Computed values

| Formula | Space group | Case | Functional | Remark | Energy of formation [eV] |
|---|---|---|---|---|---|
| triclinic As2 Bi1 Sb3 Y6 | P-1 | neutral Bi-on-Sb antisite defect (Bi_Sb) (site 1 of 2), relative to the pure elements, supercell of 36 atoms | r2SCAN | - | 0.62 |
| ZnCrAlS4 | Imma | neutral S vacancy (next to 1 Al, 2 Cr and 1 Zn), 28-atom cell, from the pure elements | r2SCAN | - | 3.92 |
| diyttrium carbide electride | - | neutral vacancy on the Y sublattice (V_Y), supercell of 36 atoms, under carbon-rich conditions | MACE-MPA-0 (machine-learned potential) | - | 2.61 |
| tetragonal Mo4 Ta1 W2 | I4mm | neutral vacancy on the W sublattice (V_W) (8-fold site), relative to the pure elements, supercell of 35 atoms | r2SCAN | - | 4.05 |
| monoclinic Ba1 F5 Ti1 | C2/c | neutral vacancy on the F sublattice (V_F) (site 2 of 3), relative to the pure elements, supercell of 42 atoms | SevenNet-0 (machine-learned potential) | - | 5.50 |
| trigonal Pt1 Se8 Sn2 Ti1 | P3m1 | neutral vacancy on the Sn sublattice (V_Sn) (site 2 of 2), relative to the pure elements, supercell of 36 atoms | LDA | doubtful: it includes the strain energy of another functional's geometry | 3.89 |
| tetragonal Au1 La2 Mn1 N1 | P4/mmm | neutral vacancy on the N sublattice (V_N), relative to the pure elements, supercell of 30 atoms | SevenNet-0 (machine-learned potential) | - | 2.79 |
| tetragonal Al4 Cu3 La2 Zn1 | P-4m2 | neutral Al-on-La antisite defect (Al_La), relative to the pure elements, supercell of 30 atoms | r2SCAN | - | 3.27 |
| Y8AuGe5 | I-4 | neutral Y vacancy (next to 3 Ge), 28-atom cell, from the pure elements | r2SCAN+SOC | doubtful: it includes the strain energy of another functional's geometry | 3.05 |
| La5Pd2Ga | Fmmm | neutral La vacancy (14-fold site), 32-atom cell, from the pure elements | BEEF-vdW | doubtful: it includes the strain energy of another functional's geometry | 0.89 |
| orthorhombic Mg2 O1 S1 | Pmmn | neutral interstitial H (H_i), relative to the pure elements, supercell of 32 atoms | r2SCAN | - | 3.96 |
| monoclinic Ca4 Mg1 Sn3 | C2/c | neutral interstitial N (N_i), relative to the pure elements, supercell of 32 atoms | HSE06 | doubtful: it includes the strain energy of another functional's geometry | 0.30 |
| TaCu3 | P4/mmm | neutral Cu vacancy (8-fold site), 32-atom cell, Cu-rich | r2SCAN | - | 1.04 |
| triclinic H1 S2 Sb1 | P-1 | neutral Sb self-interstitial (Sb_i), relative to the pure elements, supercell of 32 atoms | rVV10 | - | 1.41 |
| TaWGeSi3 | P4mm | neutral W-on-Ta antisite, 24-atom cell, from the pure elements | PBEsol | - | 0.33 |
| Ti4BTe2 | I4/m | neutral B interstitial, 28-atom cell, from the pure elements | PBEsol | - | 0.17 |
| SrPtAl2 | R-3m | neutral B interstitial, 32-atom cell, from the pure elements | PBEsol | - | 0.64 |
| tetragonal Ba1 Ca3 Pd1 | I4mm | neutral vacancy on the Ca sublattice (V_Ca) (5-fold site), relative to the pure elements, supercell of 25 atoms | optB86b-vdW | doubtful: it includes the strain energy of another functional's geometry | 1.04 |
| hexagonal Cr1 Ir6 Ti1 | P-6m2 | neutral interstitial C (C_i), relative to the pure elements, supercell of 24 atoms | optB88-vdW | doubtful: it includes the strain energy of another functional's geometry | 2.42 |
| monoclinic Al3 As5 Ga3 N1 | Pm | neutral vacancy on the Al sublattice (V_Al) (next to 2 N), relative to the pure elements, supercell of 24 atoms | PET-OMAD-S (machine-learned potential) | - | 2.81 |
| tetragonal Mo4 W3 | I4/mmm | neutral vacancy on the W sublattice (V_W) (next to 8 Mo), supercell of 35 atoms, under tungsten-rich conditions | PBEsol | - | 3.14 |
| triclinic As4 B1 Ga3 | P1 | neutral vacancy on the Ga sublattice (V_Ga) (site 3 of 3), relative to the pure elements, supercell of 32 atoms | SevenNet-l3i5 (machine-learned potential) | - | 1.57 |
| rhombohedral Mo1 S3 Se1 Ta1 | R3m | neutral Se-on-S antisite defect (Se_S) (site 2 of 3), relative to the pure elements, supercell of 24 atoms | HSE06+D3(BJ) | doubtful: it includes the strain energy of another functional's geometry | 0.43 |
| orthorhombic Cu5 Ni1 Pt2 | Pmmm | neutral vacancy on the Cu sublattice (V_Cu) (site 4 of 4), relative to the pure elements, supercell of 32 atoms | r2SCAN+SOC | doubtful: it includes the strain energy of another functional's geometry | 1.34 |